Calculations on C_P (9-fold site) in magnesium cobalt phosphide MgCo6P4 (P-6m2, #187) (1/12 substitution) with r²SCAN+rVV10 yield a D(E) averaged from about 0.4 eV below to about 0.4 eV above EF of 0.531 states/eV per atom. Calculations on Ru2Ni3Si5 (Cmmm) with DFT (LDA) yield a D(E) averaged from about 0.4 eV below to about 0.4 eV above EF of 0.360 states/eV per atom. With MVS, we obtain for the tantalum tungsten vanadium sulfide TaWV2S8 (Pmm2, #25) a D(E) averaged from about 0.4 eV below to about 0.4 eV above EF of 0.310 states/eV per atom, a spin polarization near EF of -24.35 % and a largest atomic spin magnetic moment of 1.271 μ_B. Calculations on neutral Vac_Zr in scandium zirconium cobalt silicide ScZrCoSi2 (C2/m, #12) (30-atom supercell) with HISS yield a D(E) averaged from about 0.4 eV below to about 0.4 eV above EF of 0.314 states/eV per atom. Calculations on Ga_C (site 2 of 2) in Si7C (Cm, #8) (1/4 substitution) with GFN1-xTB (tight binding) yield a D(E) averaged from about 0.4 eV below to about 0.4 eV above EF of 0.242 states/eV per atom. With optB88-vdW, we obtain for TaWS4 (Pmmn) a D(E) averaged from about 0.4 eV below to about 0.4 eV above EF of 0.459 states/eV per atom. Calculations on the lanthanum cobalt gold carbide La2CoAuC (P4/mmm, #123) with DFT (LDA) yield a D(E) averaged from about 0.4 eV below to about 0.4 eV above EF of 0.641 states/eV per atom. With hybrid DFT (HSE06), we obtain for Ge_Si in La5Si2Sb (Fmmm, #69) (1/8 substitution) (remark: doubtful: this method may have relaxed the cell to another structure than the given one) a D(E) averaged from about 0.4 eV below to about 0.4 eV above EF of 0.950 states/eV per atom. With r²SCAN-L, we obtain for AlB2-type VB2 (P6/mmm) a D(E) averaged from about 0.4 eV below to about 0.4 eV above EF of 0.402 states/eV per atom. Calculations on the Sr-Au-Sn-Pb compound Sr3Au2SnPb3 (Cm, #8) with DFT-PBEsol yield a D(E) averaged from about 0.4 eV below to about 0.4 eV above EF of 0.415 states/eV per atom, a GH of 18.64 GPa, a modulus of elasticity (Hill average) of 48.74 GPa, a maximum phonon frequency at Γ (simulation cell) of 150.2 cm⁻¹, a Sr3Au2Sn4–Sr3Au2Pb4 mixing energy (C2/m endmembers as reference) of 7.187 meV per atom and a VRH Poisson's ratio of 0.308. With HSE03, we obtain for Mg_In in Ag-Zn-In compound Ag5ZnIn (P4/mmm, #123) (1/4 substitution) a D(E) averaged from about 0.4 eV below to about 0.4 eV above EF of 0.285 states/eV per atom. With hybrid DFT (HSE06), we obtain for neutral Vac_Ga (next to 1 N) in Ga5NAs4 (Imm2, #44) (30-atom supercell) a D(E) averaged from about 0.4 eV below to about 0.4 eV above EF of 0.206 states/eV per atom. Calculations on Ni substituting for Co in PtCoO2 (R-3m) (25% Ni) with DFT (r2SCAN) (remark: doubtful) yield a D(E) averaged from about 0.4 eV below to about 0.4 eV above EF of 0.272 states/eV per atom. Calculations on neutral Hf_Al in hafnium aluminum germanide Hf4AlGe7 (C2, #5) (48-atom supercell) with hybrid DFT (HSE06) yield a D(E) averaged from about 0.4 eV below to about 0.4 eV above EF of 0.223 states/eV per atom. With SCAN, we obtain for the Cd-Pt-Au compound Cd3PtAu2 (P4/mmm, #123) a D(E) averaged from about 0.4 eV below to about 0.4 eV above EF of 0.292 states/eV per atom. With DFT (r2SCAN), we obtain for the Ir-Rh-In compound IrRhIn2 (P4/mmm, #123) a D(E) averaged from about 0.4 eV below to about 0.4 eV above EF of 0.408 states/eV per atom. With r²SCAN+SOC, we obtain for a neutral Mo interstitial in Ta2Nb2MoP5 (P-6m2) (30-atom cell) a D(E) averaged from about 0.4 eV below to about 0.4 eV above EF of 0.389 states/eV per atom. Calculations on Al_Pt (next to 8 Pt and 4 Zn) in Pt-Pd-Zn compound Pt5Pd2Zn (I4/mmm, #139) (1/25 substitution) with hybrid DFT (HSE06) yield a D(E) averaged from about 0.4 eV below to about 0.4 eV above EF of 0.616 states/eV per atom. With DFT (r2SCAN), we obtain for Mn3Co2Ge3 (P63/mcm) a D(E) averaged from about 0.4 eV below to about 0.4 eV above EF of 0.564 states/eV per atom, a spin polarization near EF of -39.93 % and a largest atomic spin magnetic moment of 3.404 μ_B. With hybrid DFT (HSE06), we obtain for a neutral Pt-on-Hf antisite in Hf3Pt2NiAl3 (P31m) (27-atom cell) a D(E) averaged from about 0.4 eV below to about 0.4 eV above EF of 0.347 states/eV per atom. With SCAN+rVV10, we obtain for the Ta-W-Mo compound TaW2Mo5 (I4/mmm, #139) a D(E) averaged from about 0.4 eV below to about 0.4 eV above EF of 0.451 states/eV per atom. Calculations on neutral N_i in cerium iron boride Ce5Fe2B6 (R-3m, #166) (52-atom supercell) with HISS yield a D(E) averaged from about 0.4 eV below to about 0.4 eV above EF of 0.422 states/eV per atom. Calculations on Ir_Co in cobalt hafnium silicide Co2HfSi2 (I4/mmm, #139) (1/10 substitution) with optB86b-vdW yield a D(E) averaged from about 0.4 eV below to about 0.4 eV above EF of 0.535 states/eV per atom. Calculations on Sb_S (site 1 of 7) in TaMo3S7Te (P3m1, #156) (1/28 substitution) with rVV10 yield a D(E) averaged from about 0.4 eV below to about 0.4 eV above EF of 0.219 states/eV per atom. With hybrid DFT (HSE06), we obtain for the strontium palladium gallium silicide SrPdGa2Si (C2, #5) a D(E) averaged from about 0.4 eV below to about 0.4 eV above EF of 0.263 states/eV per atom. With DFT-PBEsol, we obtain for the Hf-Ti-Cr compound HfTiCr4 (F-43m, #216) a D(E) averaged from about 0.4 eV below to about 0.4 eV above EF of 0.693 states/eV per atom. With hybrid DFT (HSE06), we obtain for neutral H_i in ruthenium tin sulfide Ru3Sn2S2 (R-3m, #166) (28-atom supercell) a D(E) averaged from about 0.4 eV below to about 0.4 eV above EF of 0.525 states/eV per atom. Calculations on Co_Ni in B20 nickel monosilicide (Co doping level: 6.25%) with DFT (LDA) yield a D(E) averaged from about 0.4 eV below to about 0.4 eV above EF of 0.350 states/eV per atom. Measurements on VN (NaCl type, Fm-3m) find a shear modulus of 142 GPa. Measurements on VN (cubic, Fm-3m) find a Young's modulus of 380 GPa (298 K). With hybrid DFT (HSE06), we obtain for WC-type vanadium(III) nitride (P-6m2, #187) a D(E) averaged from about 0.4 eV below to about 0.4 eV above EF of 0.074 states/eV per atom, a GH of 301.3 GPa, a modulus of elasticity (Hill average) of 717.0 GPa, an elastic stiffness coefficient c11 of 716.0 GPa, an elastic stiffness coefficient c12 of 229.8 GPa and an elastic stiffness coefficient c13 of 136.4 GPa. With optB88-vdW, we obtain for Sb_Ge in Nb5BGe3 (P63/mcm, #193) (Sb doping level: 16.7%) a D(E) averaged from about 0.4 eV below to about 0.4 eV above EF of 0.554 states/eV per atom. Calculations on Sn7Ge4Si (P3m1) with HSE03 yield a D(E) averaged from about 0.4 eV below to about 0.4 eV above EF of 0.075 states/eV per atom. Calculations on neutral Va_Ir (site 2 of 4) in V-Ir-Ni compound V2Ir9Ni (P4/mmm, #123) (48-atom supercell) with mBEEF yield a D(E) averaged from about 0.4 eV below to about 0.4 eV above EF of 0.874 states/eV per atom.